First-principles data

| Crystal | Symmetry | Case | Theory | Remark | Result |
|---|---|---|---|---|---|
| NbSn2PtTe7Se | #6 | -2.25% axial strain along [001] at fixed cross-section | PBEsol | - | nearest-neighbor distance averaged over all atoms 2.691 Å; smallest first-neighbour distance of tin 2.748 Å; maximum first-shell Sn–neighbour separation r_max 3.057 Å |
| Zn2GeVAs4 | #121 | fixed Zn2GeSiAs4 cell | r2SCAN | - | nearest-neighbor distance averaged over all atoms 2.412 Å; mean bond length between the V site and its 4 nearest neighbours 2.397 Å |
| K2BaIrO4 | I-4m2 | +2% biaxial strain in the (001) plane, other dimensions held | HSE06 | - | nearest-neighbor distance averaged over all atoms 2.255 Å; smallest first-neighbour distance of barium 2.915 Å; maximum first-shell Ba–neighbour separation r_max 2.915 Å |
| pseudobrookite-type Sc2TiO5 | - | (001) biaxial strain, ε∥ = +2.4%, ε⊥ = 0 | r2SCAN | - | nearest-neighbor distance averaged over all atoms 2.011 Å; smallest first-neighbour distance of scandium 2.093 Å; maximum first-shell Sc–neighbour separation r_max 2.255 Å |
| NiAs-type BaO | P63/mmc | -3% biaxial strain in the (10-10) plane, other dimensions held | HSE06 | - | nearest-neighbor distance averaged over all atoms 2.667 Å; smallest first-neighbour distance of barium 2.667 Å; maximum first-shell Ba–neighbour separation r_max 2.704 Å |
| Cd3PbS2Te2 | Pm | on the lattice of Cd3HgS2Te2 | HSE06 | - | nearest-neighbor distance averaged over all atoms 2.665 Å; mean bond length between the Pb site and its 4 nearest neighbours 2.938 Å |
| PdS6Br2 | P-1 | +1% uniaxial strain along [001], other dimensions held | r2SCAN+rVV10 | - | nearest-neighbor distance averaged over all atoms 2.178 Å; smallest first-neighbour distance of sulfur 2.041 Å; maximum first-shell S–neighbour separation r_max 2.300 Å |
| MnFe6 | #12 | +3% axial strain along [010] at fixed cross-section | PBEsol | not the ground state; doubtful | nearest-neighbor distance averaged over all atoms 2.396 Å; smallest first-neighbour distance of iron 2.385 Å; maximum first-shell Fe–neighbour separation r_max 2.484 Å |
| In2AlAs2Sb | #164 | fixed In2AlP2Sb cell | r2SCAN | - | nearest-neighbor distance averaged over all atoms 2.727 Å; mean bond length between the As site and its 6 nearest neighbours 2.687 Å |
| RuPt | P4/mmm | +3.38% shear strain between [001] and [100] | r2SCAN | - | nearest-neighbor distance averaged over all atoms 2.706 Å; smallest first-neighbour distance of platinum 2.706 Å; maximum first-shell Pt–neighbour separation r_max 2.772 Å |
| Cr2TiW2N5 | #156 | (0001) biaxial strain, ε∥ = +2%, ε⊥ = 0 | PBEsol | - | nearest-neighbor distance averaged over all atoms 2.113 Å; smallest first-neighbour distance of titanium 2.143 Å; maximum first-shell Ti–neighbour separation r_max 2.198 Å |
| Sr2CdGeN | #11 | (001) biaxial strain, ε∥ = -3%, ε⊥ = 0 | r2SCAN | - | nearest-neighbor distance averaged over all atoms 2.396 Å; smallest first-neighbour distance of cadmium 2.146 Å; maximum first-shell Cd–neighbour separation r_max 2.146 Å |